Compound, Space group, Method, Calculated energy gap [eV]
Al2As3Ga2P, Pmm2, hybrid DFT (HSE06), 1.98